Ti2IrPdGa2 (space group P-6m2); r2SCAN; absolute value of the spin moment μS at the Ti site (SOC included) 0.35 μ_B
Ba2In4Ga3Al (space group P-4m2); r2SCAN; volume 26 A^3/atom
Sc9ZrIn2 (space group P4/mmm); r2SCAN; G 36.1 GPa; Young's modulus 91.2 GPa; transverse contraction ratio 0.26; density ρ 4.26 g/cm³; bulk modulus B 64.1 GPa; universal anisotropy 1.4
Sr2Au2Ga3 (space group C2/m); r2SCAN; density of states at the Fermi level with spin-orbit coupling 0.32 per eV per atom